Relaxed structures from a DFT study of these cases:
- N on Si's site with added H near the interface of HfO2 on Si(001)
- N on Si's site near the interface of HfO2 on Si(001)

They can include metastable forms and reference structures, such as a clean host or a free molecule. Learned potentials proposed many of the starting structures, and made any amorphous part.

A periodic cell (H5Hf39NO90Si103, charge +2), relaxed in r2SCAN:
238
Lattice="10.8885 0 0 0 10.8885 0 -0.3885 -0.5417 31.6355" pbc="T T T"
O 1.319 9.347 0.171
O 1.188 4.151 0.294
Si 7.635 8.392 0.397
Si 0.155 10.484 0.403
Si 5.356 10.718 0.43
Si 2.405 3.08 0.55
Si 5.826 4.976 0.729
Si 10.863 5.194 0.652
Si 2.383 8.219 0.698
Si 7.437 3.18 0.751
Si 1.228 1.32 1.681
Si 9.32 9.489 1.708
Si 6.517 1.346 1.862
Si 9.294 4.036 1.93
Si 3.971 4.112 1.944
Si 6.685 6.802 1.901
Si 3.918 9.509 1.881
Si 1.127 6.752 1.983
Si 7.999 -0.01 3.12
Si 10.716 2.61 3.146
Si 2.54 0.023 3.18
Si 5.27 8.132 3.23
Si 10.617 8.161 3.217
Si 5.204 2.666 3.312
Si 2.576 5.447 3.282
Si 8.042 5.481 3.3
Si 9.34 1.319 4.546
Si 1.175 4.02 4.537
Si 1.147 9.536 4.533
Si 6.647 9.524 4.534
Si 6.624 4.083 4.593
Si 3.901 6.815 4.629
Si 3.848 1.316 4.651
Si 9.365 6.814 4.67
Si 5.27 -0.045 5.936
Si 10.68 -0.02 5.93
Si 8 2.704 5.922
Si 10.745 5.404 5.937
Si 2.509 8.177 5.928
Si 2.493 2.7 5.973
Si 5.258 5.437 5.967
Si 7.964 8.183 5.956
Si 1.119 1.342 7.324
Si 6.617 1.347 7.282
Si 3.886 4.063 7.308
Si 9.368 4.064 7.297
Si 1.19 6.783 7.308
Si 6.613 6.827 7.32
Si 3.889 9.493 7.306
Si 9.329 9.525 7.318
Si 2.515 -0.024 8.628
Si 8.002 5.449 8.617
Si 10.693 8.145 8.649
Si 7.963 0.005 8.67
Si 5.247 2.691 8.654
Si 10.685 2.715 8.719
Si 2.554 5.428 8.68
Si 5.234 8.145 8.713
Si 3.852 1.325 10.001
Si 6.631 4.097 9.952
Si 9.344 6.785 10.016
Si 1.173 9.505 9.997
Si 6.584 9.566 10.05
Si 9.281 1.363 10.07
Si 1.22 4.064 10.064
Si 3.904 6.743 10.091
Si 10.71 0.002 11.343
Si 7.942 8.15 11.336
Si 5.171 0.027 11.433
Si 2.571 2.661 11.447
Si 7.894 2.785 11.403
Si 5.298 5.325 11.426
Si 10.744 5.447 11.376
Si 2.527 8.149 11.372
Si 9.299 9.548 12.617
Si 9.384 4.065 12.716
Si 1.249 6.757 12.748
Si 6.572 6.802 12.733
Si 1.143 1.337 12.784
Si 6.366 1.586 12.773
Si 3.843 9.487 12.785
Si 4.066 3.86 12.865
Si 7.871 0.138 13.825
N 5.173 2.659 14.016
Si 8.17 5.607 13.958
Si 10.696 8.197 13.984
Si 2.694 5.338 14.118
Si 5.18 8.085 14.14
Si 2.542 0.026 14.152
Si 10.707 2.745 14.156
H 7.117 4.536 14.781
Si 6.641 9.589 15.131
Si 9.196 1.346 15.309
Si 4.086 1.518 15.316
Si 6.012 3.551 15.467
Si 1.235 4.111 15.486
Si 9.457 6.819 15.484
Si 1.136 9.489 15.475
Si 3.885 6.729 15.643
Si 8.045 8.373 16.463
Si 10.286 -0.265 16.573
Si 5.488 0.007 16.657
Si 7.518 2.206 16.714
Si 0.341 5.885 16.74
Si 1.97 7.653 16.676
Si 2.81 2.956 16.794
Si 4.938 5.133 17.113
O 9.146 9.493 17.18
O 6.868 7.707 17.314
O 6.636 0.972 17.378
O 3.783 4.031 17.641
H 7.984 3.133 17.778
O 4.709 10.011 17.771
O 10.526 0.433 18.027
O 2.239 1.999 17.956
H 2.174 8.029 18.089
O 0.022 5.417 18.239
O 5.751 5.601 18.425
Hf 5.97 7.994 19.106
Hf 9.233 10.215 19.33
Hf 1.005 1.379 19.437
O 7.748 8.933 19.389
O 3.911 7.869 19.544
O 1.642 10.26 19.511
Hf 3.655 10.019 19.641
O 10.599 2.833 19.737
O 8.595 6.11 19.826
O 8.101 0.893 19.864
O 4.339 1.066 19.91
O 6.019 2.98 20.023
Hf 10.14 4.836 19.987
Hf 3.998 3.169 20.295
O 10.128 8.716 20.308
O 2.515 4.551 20.484
Hf 6.87 4.903 20.454
O 5.522 9.704 20.464
O 8.543 3.748 20.679
O 6.537 7.06 20.72
O 10.504 0.366 20.77
Hf 6.261 0.866 20.752
O 2.129 1.996 21.005
O 4.853 5.036 21.056
Hf 3.344 6.604 21.14
Hf 8.412 7.822 21.173
Hf 9.225 1.976 21.396
O 0.378 5.273 21.544
Hf 0.878 9.562 21.469
O 1.549 7.632 21.576
O 2.963 10.062 21.586
O 7.628 9.871 21.855
O 7.319 1.901 22.18
O 4.105 2.844 22.279
Hf 1.676 3.807 22.291
O 4.451 7.677 22.293
O 9.167 6.332 22.404
O -0.2 2.814 22.54
O 6.937 4.918 22.497
O 5.251 0.397 22.595
Hf 3.209 0.82 22.747
O 10.209 8.729 22.848
Hf 5.717 9.105 22.778
O 3.071 5.429 22.932
Hf 0.188 6.76 23.01
O 1.112 -0.243 23.237
O 7.443 7.951 23.227
Hf 5.056 4.523 23.25
O 9.257 0.753 23.373
O 2.058 2.245 23.652
Hf 8.642 9.746 23.711
Hf 7.872 5.998 24.021
Hf 0.234 1.47 24.088
Hf 6.809 1.485 24.106
O 0.893 5.03 24.057
O 1.664 7.719 24.342
O 6.041 3.254 24.428
O 6.703 10.351 24.419
O 3.333 -0.284 24.477
O 5.762 5.994 24.509
O 5.009 8.582 24.743
O 9.961 6.648 24.834
Hf 2.647 5.983 24.959
O 3.699 4.23 25.092
O 8.578 4.415 25.211
Hf 1.68 9.56 25.28
O 0.285 2.853 25.537
O 5.138 1.327 25.567
O 8.031 1.51 25.749
O 8.896 9.61 25.693
O 0.756 0.391 25.785
Hf 10.546 4.794 25.773
O 7.683 7.042 25.836
Hf 4.808 10.266 25.9
Hf 5.709 7.248 26.108
Hf 4.409 2.984 26.419
O 1.44 5.655 26.549
O 3.69 6.833 26.487
Hf 9.441 7.765 26.576
O 0.381 8.698 26.736
Hf 7.822 3.288 26.846
O 3.081 9.485 26.786
O 5.96 4.189 26.904
O 6.254 9.191 27.043
Hf 8.044 -0.141 27.308
O 2.538 2.69 27.348
Hf 0.51 1.822 27.364
O 9.803 3.377 27.353
O 9.919 5.984 27.509
O 4.522 0.322 27.933
O 9.85 0.49 27.86
O 7.114 1.69 27.995
Hf 2.362 6.668 28.126
O 6.155 6.728 28.117
O 8.925 8.895 28.212
O 1.459 0.218 28.553
O 7.851 4.312 28.743
O 3.704 5.288 28.679
Hf -0.044 9.719 28.703
O 4.761 2.946 28.775
Hf 3.15 9.932 28.816
Hf 5.883 4.885 28.891
Hf 10.115 4.62 29.023
O 1.669 8.465 29.01
O 0.557 2.973 29.093
O 6.965 -0.449 29.187
Hf 2.533 3.622 29.162
O 1.227 5.367 29.186
O 4.407 8.441 29.242
Hf 6.389 8.476 29.181
Hf 5.666 1.16 29.274
O 7.496 7.364 30.511
O 10.215 10.248 30.521
O 4.439 -0.03 30.644
O 2.79 2.444 30.761
O 5.369 4.862 30.807
H 7.263 2.29 30.91
O 9.781 5.123 30.914
H 2.649 6.99 31.185
O 6.092 9.033 31.6

A periodic cell (H5Hf39NO90Si103, charge +2), relaxed in r2SCAN:
238
Lattice="10.8885 0 0 0 10.8885 0 -0.3885 -0.5417 31.6355" pbc="T T T"
O 1.349 9.338 0.169
O 1.208 4.132 0.299
Si 7.658 8.372 0.388
Si 0.178 10.467 0.395
Si 5.383 10.704 0.427
Si 2.428 3.063 0.542
Si 7.471 3.166 0.733
Si 5.849 4.956 0.726
Si -0.004 5.177 0.652
Si 2.414 8.206 0.682
Si 1.253 1.302 1.675
Si 9.347 9.466 1.699
Si 6.56 1.327 1.842
Si 9.318 4.016 1.929
Si 3.997 4.089 1.94
Si 6.713 6.783 1.899
Si 3.947 9.491 1.873
Si 1.158 6.737 1.966
Si 8.031 -0.029 3.115
Si 10.745 2.593 3.144
Si 2.568 0.003 3.173
Si 5.296 8.115 3.227
Si 10.645 8.141 3.206
Si 5.245 2.639 3.291
Si 2.598 5.433 3.275
Si 8.066 5.46 3.3
Si 9.38 1.289 4.538
Si 1.207 4.003 4.529
Si 1.182 9.506 4.518
Si 6.684 9.501 4.525
Si 3.9 1.291 4.625
Si 6.659 4.041 4.578
Si 3.931 6.792 4.62
Si 9.404 6.787 4.657
Si 5.306 -0.067 5.936
Si 10.722 -0.047 5.927
Si 2.553 2.686 5.947
Si 8.037 2.675 5.926
Si 5.283 5.392 5.948
Si 10.774 5.383 5.945
Si 2.536 8.157 5.937
Si 7.998 8.152 5.947
Si 1.208 1.315 7.273
Si 6.658 1.317 7.283
Si 3.916 4.043 7.316
Si 9.412 4.023 7.298
Si 1.225 6.754 7.314
Si 6.654 6.754 7.273
Si 3.94 9.463 7.3
Si 9.373 9.487 7.299
Si 2.576 -0.023 8.639
Si 8.018 5.402 8.631
Si 8.007 -0.04 8.664
Si -0.092 2.688 8.676
Si 5.289 2.679 8.669
Si 2.572 5.406 8.719
Si 5.268 8.052 8.664
Si 10.723 8.12 8.665
Si 3.911 1.326 10.026
Si 9.415 1.33 9.968
Si 6.654 4.067 9.997
Si 9.37 6.734 10.01
Si 6.628 9.43 9.964
Si 1.229 9.492 9.974
Si 1.256 4.029 10.112
Si 3.945 6.712 10.11
Si 5.242 -0.121 11.308
Si -0.119 -0.023 11.336
Si 8.085 2.74 11.287
Si 10.717 5.407 11.431
Si 7.964 8.075 11.358
Si 2.557 8.157 11.386
Si 2.647 2.685 11.536
Si 5.303 5.315 11.509
Si 6.743 1.244 12.419
Si 9.414 9.43 12.576
Si 1.221 6.787 12.733
Si 1.159 1.351 12.774
Si 9.315 4.079 12.793
Si 6.6 6.774 12.799
Si 3.863 9.531 12.78
Si 4.012 3.989 13.052
H 5.992 1.975 13.455
Si 8.061 -0.028 13.78
Si 10.694 8.141 14.027
Si 2.586 0.13 14.182
Si -0.169 2.762 14.171
Si 7.837 5.339 14.211
Si 2.595 5.487 14.163
Si 5.17 8.126 14.163
N 4.765 3.237 14.519
Si 6.573 9.712 15.105
Si 9.163 1.381 15.27
Si 3.995 1.797 15.353
Si 6.166 3.98 15.44
Si 9.314 6.788 15.442
Si 1.114 9.545 15.447
Si 1.193 4.188 15.518
Si 3.85 6.822 15.696
Si 7.972 8.456 16.463
Si 10.251 -0.204 16.564
Si 5.397 0.244 16.603
Si 7.486 2.387 16.617
Si 1.907 7.731 16.71
Si 0.238 5.968 16.771
Si 2.8 3.097 16.932
Si 5.05 5.27 17.161
O 9.105 9.546 17.164
O 6.566 1.185 17.306
O 6.777 7.829 17.312
O 3.882 4.152 17.648
H 8.128 3.191 17.694
O 4.521 10.29 17.664
O 10.53 0.46 18.028
H 2.087 8.112 18.126
O 2.282 2.279 18.217
O -0.015 5.453 18.267
O 5.769 5.756 18.54
Hf 5.998 7.952 19.186
Hf 9.231 10.221 19.329
O 7.796 8.883 19.412
Hf 0.978 1.403 19.48
O 3.917 7.902 19.54
O 1.633 10.3 19.501
Hf 3.652 10.04 19.583
O 10.549 2.837 19.771
O 8.562 6.12 19.843
O 8.076 0.879 19.874
O 4.297 1.09 19.973
O 5.987 3.009 20.022
Hf 10.105 4.844 20.011
Hf 3.958 3.182 20.262
O 10.16 8.726 20.288
O 5.547 9.749 20.352
O 2.492 4.565 20.505
Hf 6.855 4.924 20.495
Hf 6.229 0.898 20.748
O 8.512 3.756 20.711
O 10.479 0.366 20.791
O 6.555 7.096 20.851
O 2.081 1.994 21.064
O 4.832 5.058 21.074
Hf 3.327 6.616 21.141
Hf 8.454 7.847 21.214
Hf 9.204 1.979 21.412
Hf 0.882 9.562 21.456
O 0.362 5.265 21.561
O 1.532 7.627 21.581
O 2.949 10.07 21.557
O 7.622 9.836 21.873
O 7.294 1.905 22.193
O 4.083 2.852 22.267
Hf 1.666 3.801 22.31
O 4.413 7.716 22.292
O 9.152 6.302 22.418
O 6.915 4.889 22.533
O 5.247 0.368 22.588
O -0.216 2.812 22.562
Hf 3.208 0.818 22.721
O 10.168 8.703 22.816
Hf 5.73 9.082 22.799
O 3.058 5.449 22.938
Hf 0.175 6.749 23.017
O 1.089 -0.274 23.251
Hf 5.024 4.516 23.253
O 7.46 7.95 23.298
O 9.238 0.758 23.384
O 2.057 2.226 23.671
Hf 8.639 9.747 23.729
Hf 7.857 5.985 24.036
Hf 0.231 1.462 24.091
Hf 6.801 1.482 24.119
O 0.888 5.025 24.069
O 1.644 7.718 24.345
O 6.701 10.353 24.43
O 3.331 -0.3 24.467
O 5.982 3.234 24.455
O 5.745 5.989 24.517
O 5.019 8.569 24.746
O 9.953 6.641 24.845
Hf 2.638 5.992 24.963
O 3.675 4.235 25.086
O 8.574 4.399 25.221
Hf 1.677 9.562 25.269
O 0.277 2.844 25.542
O 5.137 1.305 25.582
O 8.89 9.596 25.707
O 0.751 0.384 25.793
O 8.024 1.508 25.76
Hf 10.542 4.785 25.778
O 7.678 7.001 25.875
Hf 4.801 10.253 25.9
Hf 5.707 7.234 26.12
Hf 4.421 2.989 26.39
O 3.684 6.832 26.496
O 1.435 5.65 26.556
Hf 9.434 7.75 26.586
O 0.375 8.692 26.742
O 3.076 9.477 26.786
Hf 7.827 3.282 26.861
O 5.965 4.188 26.907
O 6.251 9.179 27.049
Hf 8.041 -0.147 27.316
O 2.546 2.683 27.337
Hf 0.515 1.814 27.365
O 9.807 3.368 27.365
O 9.924 5.974 27.521
O 4.523 0.307 27.939
O 9.85 0.483 27.863
O 7.119 1.685 28.009
Hf 2.356 6.656 28.129
O 6.143 6.72 28.13
O 8.92 8.887 28.221
O 1.462 0.209 28.555
O 3.706 5.281 28.682
Hf -0.042 9.709 28.691
O 4.763 2.94 28.774
O 7.852 4.306 28.754
Hf 3.15 9.919 28.811
Hf 5.883 4.876 28.893
Hf 10.126 4.609 29.028
O 1.671 8.453 29.011
O 0.569 2.961 29.097
O 6.967 -0.454 29.192
Hf 2.547 3.607 29.151
O 1.232 5.353 29.196
Hf 6.396 8.47 29.181
Hf 5.661 1.153 29.272
O 4.416 8.444 29.262
O 7.513 7.345 30.503
O 10.226 10.23 30.52
O 4.456 -0.031 30.657
O 2.809 2.428 30.754
O 5.372 4.852 30.812
H 7.307 2.286 30.895
O 9.789 5.106 30.923
H 2.68 6.981 31.168
O 6.116 9.014 31.601

A periodic cell (H5Hf39NO90Si103, charge -1, net moment 1 μB), relaxed in r2SCAN:
238
Lattice="10.8885 0 0 0 10.8885 0 -0.3885 -0.5417 31.6355" pbc="T T T"
O 1.35 9.347 0.152
O 1.206 4.143 0.269
Si 7.653 8.38 0.375
Si 0.176 10.473 0.393
Si 5.38 10.716 0.429
Si 2.42 3.066 0.532
Si -0.005 5.184 0.647
Si 7.467 3.177 0.725
Si 5.847 4.968 0.715
Si 2.414 8.217 0.677
Si 1.252 1.307 1.67
Si 9.344 9.471 1.686
Si 6.559 1.337 1.837
Si 9.322 4.02 1.922
Si 3.994 4.096 1.914
Si 6.714 6.789 1.887
Si 3.948 9.498 1.872
Si 1.162 6.742 1.957
Si 8.034 -0.022 3.102
Si 10.746 2.596 3.14
Si 2.569 0.01 3.169
Si 5.301 8.119 3.221
Si 10.648 8.146 3.191
Si 5.238 2.654 3.275
Si 2.609 5.435 3.258
Si 8.069 5.466 3.29
Si 9.373 1.296 4.535
Si 1.216 4.01 4.52
Si 1.175 9.516 4.512
Si 6.686 9.514 4.518
Si 3.896 1.312 4.62
Si 6.646 4.056 4.569
Si 3.932 6.795 4.614
Si 9.404 6.799 4.646
Si 5.31 -0.047 5.913
Si 10.715 -0.046 5.916
Si 2.547 2.689 5.947
Si 8.025 2.683 5.902
Si 5.288 5.409 5.947
Si 10.785 5.395 5.916
Si 2.537 8.157 5.91
Si 8.01 8.169 5.933
Si 1.179 1.321 7.277
Si 6.662 1.322 7.286
Si 3.92 4.049 7.313
Si 9.4 4.047 7.254
Si 1.222 6.768 7.305
Si 6.657 6.796 7.272
Si 3.925 9.491 7.26
Si 9.373 9.496 7.315
Si 2.551 -0.046 8.604
Si 10.736 2.694 8.639
Si 8.057 5.444 8.585
Si 5.273 8.13 8.627
Si 8.01 -0.036 8.676
Si 5.295 2.678 8.653
Si 2.572 5.414 8.689
Si 10.732 8.123 8.668
Si 6.707 4.099 9.926
Si 3.884 1.295 9.977
Si 9.396 1.338 10.01
Si 1.194 4.035 10.039
Si 3.948 6.787 10.03
Si 9.38 6.755 10.038
Si 1.224 9.49 10.01
Si 6.617 9.473 10.013
Si 8.053 2.763 11.304
Si 5.354 5.412 11.323
Si 5.229 -0.055 11.351
Si -0.113 -0.009 11.367
Si 2.565 2.656 11.38
Si 10.743 5.396 11.421
Si 2.586 8.145 11.39
Si 7.961 8.09 11.371
Si 6.457 1.577 12.504
Si 4.163 3.873 12.615
Si 9.309 9.545 12.611
Si 1.316 6.704 12.743
Si 1.236 1.313 12.822
Si 9.375 4.045 12.811
Si 6.639 6.715 12.808
Si 3.892 9.503 12.816
N 5.351 2.732 13.248
Si 7.86 0.161 13.798
Si 10.695 8.126 13.936
Si 2.812 5.256 14.085
Si 5.234 8.074 14.141
H 5.004 2.338 14.15
Si -0.105 2.713 14.185
Si 7.985 5.341 14.229
Si 2.578 -0.014 14.272
Si 6.667 9.613 15.158
Si 9.217 1.321 15.298
Si 9.476 6.751 15.388
Si 1.117 9.402 15.399
Si 1.383 4.053 15.524
Si 3.951 6.683 15.633
Si 3.913 1.225 15.757
Si 6.677 4.093 15.769
Si 8.125 8.343 16.41
Si 10.329 10.593 16.538
Si 1.994 7.597 16.616
Si 0.355 5.841 16.682
Si 5.53 -0.043 16.798
Si 7.663 2.249 16.821
Si 2.96 2.936 16.96
Si 5.168 5.218 17.16
O 9.185 9.481 17.197
O 7 7.657 17.326
O 6.659 1.043 17.392
O 4.069 4.027 17.668
O 10.594 0.435 18.003
H 8.389 2.751 18.015
H 2.202 8.008 18.025
O 5.077 9.818 18.034
O -0.016 5.398 18.198
O 2.376 2.46 18.436
O 5.727 5.811 18.594
Hf 5.984 8.008 19.025
Hf 9.22 10.243 19.292
O 7.72 8.989 19.417
Hf 0.987 1.404 19.456
O 1.672 10.308 19.54
O 3.904 7.901 19.601
Hf 3.679 10.004 19.702
O 10.557 2.84 19.79
O 8.574 6.17 19.849
O 8.074 0.9 19.904
O 4.305 1.077 19.936
Hf 10.104 4.868 19.944
O 5.947 3.034 20.035
Hf 3.898 3.193 20.139
O 10.119 8.762 20.287
O 2.462 4.588 20.5
Hf 6.816 4.986 20.451
O 8.488 3.791 20.64
O 5.477 9.762 20.659
O 10.478 0.388 20.783
Hf 6.224 0.945 20.767
O 6.519 7.165 20.786
O 2.052 1.971 21.087
O 4.802 5.086 21.056
Hf 3.33 6.633 21.137
Hf 8.389 7.872 21.179
Hf 9.201 2.027 21.372
O 0.32 5.279 21.538
Hf 0.849 9.591 21.47
O 1.503 7.654 21.58
O 2.935 10.088 21.639
O 7.632 9.891 21.897
O 7.303 1.971 22.183
O 4.012 2.908 22.217
Hf 1.656 3.816 22.281
O 4.401 7.684 22.347
O 9.121 6.352 22.425
O 6.885 4.946 22.502
O -0.235 2.834 22.567
O 5.243 0.512 22.653
Hf 3.2 0.898 22.724
Hf 5.702 9.118 22.737
O 10.161 8.734 22.834
O 3.021 5.45 22.939
Hf 0.145 6.769 22.991
Hf 4.994 4.533 23.206
O 1.043 -0.258 23.28
O 7.411 7.973 23.276
O 9.203 0.786 23.409
O 2.033 2.262 23.691
Hf 8.616 9.767 23.719
Hf 7.819 6.018 24.017
Hf 0.2 1.487 24.087
Hf 6.781 1.501 24.086
O 0.853 5.051 24.06
O 1.624 7.742 24.346
O 5.955 3.249 24.402
O 6.665 10.37 24.43
O 3.297 -0.234 24.487
O 5.71 5.999 24.516
O 9.927 6.667 24.843
O 4.962 8.599 24.758
Hf 2.609 6.008 24.944
O 3.647 4.251 25.089
O 8.538 4.424 25.215
Hf 1.656 9.596 25.249
O 0.24 2.869 25.542
O 5.134 1.343 25.605
O 8.853 9.623 25.713
O 0.724 0.412 25.803
O 7.987 1.523 25.773
Hf 10.508 4.814 25.764
O 7.643 7.038 25.859
Hf 4.783 10.283 25.885
Hf 5.666 7.264 26.093
Hf 4.383 3.008 26.392
O 1.404 5.665 26.546
O 3.653 6.84 26.493
Hf 9.402 7.779 26.57
O 0.343 8.72 26.731
Hf 7.797 3.296 26.85
O 3.053 9.497 26.782
O 5.938 4.198 26.893
O 6.231 9.212 27.053
Hf 8.004 -0.123 27.311
O 2.508 2.702 27.339
Hf 0.478 1.835 27.359
O 9.772 3.389 27.363
O 9.893 6.001 27.515
O 4.494 0.333 27.943
O 9.818 0.504 27.867
O 7.1 1.715 28.029
Hf 2.323 6.671 28.113
O 6.106 6.743 28.116
O 8.893 8.904 28.221
O 1.435 0.228 28.553
O 7.824 4.339 28.745
O 3.671 5.299 28.684
Hf -0.07 9.727 28.679
O 4.731 2.963 28.765
Hf 3.123 9.934 28.793
Hf 5.854 4.899 28.877
Hf 10.089 4.633 29.02
O 1.644 8.465 28.995
O 0.532 2.981 29.095
O 6.939 -0.431 29.194
Hf 2.509 3.624 29.151
O 1.198 5.372 29.186
Hf 6.375 8.49 29.174
Hf 5.631 1.176 29.279
O 4.394 8.47 29.261
O 7.5 7.359 30.484
O 10.219 10.236 30.515
O 4.447 -0.011 30.663
O 2.787 2.425 30.731
O 5.37 4.868 30.797
H 7.292 2.297 30.883
O 9.777 5.117 30.92
H 2.678 6.998 31.157
O 6.107 9.023 31.582

A periodic cell (H5Hf39NO90Si103), relaxed in r2SCAN:
238
Lattice="10.8885 0 0 0 10.8885 0 -0.3885 -0.5417 31.6355" pbc="T T T"
O 1.379 9.385 0.161
O 1.225 4.177 0.287
Si 7.671 8.412 0.395
Si 0.189 10.495 0.398
Si 5.406 10.748 0.453
Si 2.431 3.093 0.555
Si 7.485 3.202 0.744
Si 5.865 4.993 0.721
Si 0.004 5.212 0.651
Si 2.433 8.248 0.694
Si 1.257 1.336 1.683
Si 9.363 9.501 1.708
Si 6.576 1.373 1.871
Si 4.013 4.129 1.932
Si 9.335 4.054 1.939
Si 6.726 6.819 1.898
Si 3.964 9.532 1.89
Si 1.169 6.776 1.968
Si 8.055 0.014 3.125
Si 2.581 0.045 3.183
Si 10.76 2.631 3.156
Si 5.318 8.154 3.235
Si 10.667 8.181 3.215
Si 5.258 2.698 3.307
Si 2.623 5.473 3.271
Si 8.084 5.504 3.304
Si 1.23 4.047 4.534
Si 6.7 9.55 4.534
Si 1.192 9.555 4.538
Si 3.904 1.349 4.637
Si 9.392 1.337 4.559
Si 6.67 4.107 4.602
Si 3.946 6.837 4.63
Si 9.415 6.835 4.667
Si 5.324 -0.008 5.928
Si 10.734 -0.001 5.944
Si 8.053 2.728 5.931
Si 10.8 5.431 5.934
Si 2.558 8.2 5.936
Si 2.557 2.729 5.966
Si 5.307 5.466 5.975
Si 8.023 8.21 5.953
Si 1.194 1.367 7.313
Si 6.675 1.368 7.296
Si 3.938 4.091 7.32
Si 9.431 4.088 7.295
Si 1.238 6.804 7.319
Si 6.668 6.862 7.315
Si 3.942 9.539 7.291
Si 9.381 9.541 7.332
Si 2.575 0.006 8.639
Si 8.069 5.488 8.607
Si 8.018 0.018 8.69
Si 5.309 2.722 8.663
Si 10.771 2.739 8.701
Si 2.598 5.451 8.697
Si 5.291 8.208 8.688
Si 10.746 8.166 8.671
Si 6.71 4.137 9.94
Si 3.913 1.355 10.015
Si 9.39 1.378 10.041
Si 3.957 6.822 10.047
Si 9.395 6.804 10.042
Si 1.233 9.531 10.013
Si 1.272 4.073 10.093
Si 6.624 9.589 10.081
Si 8.05 2.823 11.335
Si 5.376 5.456 11.343
Si -0.104 0.026 11.372
Si -0.108 5.447 11.407
Si 2.592 8.186 11.389
Si 7.977 8.158 11.367
Si 5.234 0.084 11.468
Si 2.653 2.693 11.48
Si 9.334 9.571 12.623
Si 6.528 1.689 12.683
Si 1.305 6.765 12.745
Si 1.234 1.338 12.834
Si 4.192 4.017 12.755
Si 9.415 4.098 12.777
Si 6.658 6.785 12.789
Si 3.886 9.533 12.823
N 5.511 3.008 13.721
Si 7.907 0.169 13.84
Si 10.654 8.111 13.953
Si 2.756 5.343 14.12
Si 5.225 8.099 14.138
Si -0.119 2.741 14.174
Si 7.98 5.355 14.153
Si 2.513 -0.055 14.258
H 4.904 2.347 14.315
Si 6.667 9.622 15.149
Si 9.242 1.345 15.337
Si 6.418 3.886 15.257
Si 9.444 6.715 15.415
Si 1.07 9.381 15.415
Si 1.355 4.056 15.517
Si 3.84 1.155 15.737
Si 3.923 6.742 15.652
Si 8.111 8.34 16.396
Si 7.508 2.273 16.634
Si 10.314 10.586 16.563
Si 0.347 5.829 16.704
Si 1.96 7.611 16.659
Si 5.496 -0.07 16.782
Si 2.894 2.883 16.931
Si 5.106 5.129 17.007
O 9.162 9.47 17.19
O 6.591 1.075 17.329
O 6.962 7.641 17.266
O 4.024 3.973 17.555
H 8.006 3.144 17.738
O 10.583 0.392 18.03
O 5.058 9.797 18.014
H 2.14 8.04 18.064
O -0.007 5.361 18.209
O 2.347 2.403 18.407
O 5.817 5.636 18.397
Hf 5.969 7.959 18.976
Hf 9.205 10.198 19.311
O 7.697 8.94 19.383
Hf 0.984 1.356 19.474
O 1.661 10.255 19.549
O 3.908 7.829 19.554
Hf 3.668 9.947 19.714
O 10.551 2.791 19.779
O 8.583 6.11 19.825
O 8.065 0.871 19.864
O 4.295 1.014 19.919
O 5.938 2.957 20.023
Hf 10.111 4.816 19.955
Hf 3.891 3.133 20.166
O 10.088 8.708 20.309
Hf 6.811 4.907 20.387
O 2.446 4.53 20.494
O 8.486 3.739 20.628
O 5.472 9.694 20.641
O 6.499 7.062 20.68
O 10.465 0.338 20.788
Hf 6.222 0.882 20.755
O 4.794 5.025 20.986
O 2.055 1.923 21.09
Hf 3.33 6.58 21.122
Hf 8.349 7.8 21.146
Hf 9.195 1.978 21.37
O 0.319 5.242 21.545
Hf 0.844 9.545 21.48
O 1.508 7.611 21.567
O 2.942 10.03 21.644
O 7.626 9.865 21.867
O 7.298 1.916 22.165
O 4.014 2.864 22.22
Hf 1.651 3.781 22.292
O 4.425 7.629 22.311
O 9.124 6.331 22.409
O 6.879 4.931 22.452
O 5.232 0.463 22.637
O -0.242 2.794 22.558
Hf 3.185 0.849 22.736
Hf 5.68 9.096 22.74
O 3.037 5.409 22.925
O 10.19 8.714 22.864
Hf 0.149 6.739 22.991
Hf 5.013 4.498 23.19
O 7.388 7.932 23.217
O 1.064 -0.272 23.266
O 9.201 0.743 23.398
O 2.027 2.23 23.692
Hf 8.611 9.724 23.697
Hf 7.816 5.981 23.996
Hf 0.194 1.452 24.089
Hf 6.785 1.466 24.077
O 0.862 5.016 24.053
O 1.638 7.705 24.339
O 5.995 3.23 24.367
O 6.66 10.331 24.419
O 3.297 -0.27 24.491
O 5.712 5.964 24.501
O 4.952 8.566 24.748
O 9.93 6.633 24.831
Hf 2.62 5.965 24.937
O 3.658 4.207 25.085
O 8.537 4.399 25.198
Hf 1.655 9.557 25.253
O 0.237 2.837 25.539
O 5.13 1.326 25.583
O 8.859 9.598 25.693
O 0.725 0.378 25.799
O 7.991 1.497 25.758
Hf 10.506 4.783 25.759
O 7.643 7.025 25.822
Hf 4.79 10.259 25.88
Hf 5.667 7.233 26.084
Hf 4.368 2.97 26.41
O 1.403 5.63 26.533
O 3.655 6.803 26.487
Hf 9.402 7.755 26.556
O 0.348 8.683 26.728
Hf 7.788 3.276 26.837
O 3.06 9.461 26.779
O 5.926 4.172 26.884
O 6.233 9.187 27.037
Hf 8.008 -0.142 27.294
O 2.498 2.677 27.349
Hf 0.474 1.809 27.361
O 9.764 3.365 27.354
O 9.886 5.974 27.502
O 4.49 0.32 27.931
O 9.82 0.473 27.862
O 7.101 1.697 28.012
Hf 2.306 6.64 28.099
O 6.109 6.727 28.11
O 8.891 8.876 28.209
O 1.433 0.201 28.551
O 7.817 4.322 28.734
O 3.659 5.282 28.69
Hf -0.073 9.701 28.685
O 4.727 2.946 28.767
Hf 3.124 9.908 28.78
Hf 5.844 4.88 28.871
Hf 10.071 4.61 29.017
O 1.65 8.438 28.99
O 0.517 2.958 29.098
O 6.947 -0.445 29.174
Hf 2.491 3.609 29.16
O 1.182 5.35 29.175
Hf 6.398 8.477 29.168
Hf 5.633 1.157 29.269
O 4.424 8.489 29.289
O 7.516 7.384 30.505
O 10.219 10.226 30.517
O 4.484 0.022 30.687
O 2.786 2.436 30.751
O 5.389 4.874 30.798
H 7.314 2.309 30.907
O 9.782 5.116 30.917
H 2.696 7.021 31.178
O 6.135 9.059 31.619
